{"compound": "RbKCrO4", "space_group": "P3m1", "method": "DFT-HSE06", "theoretical band gap Eg [eV]": 4.60}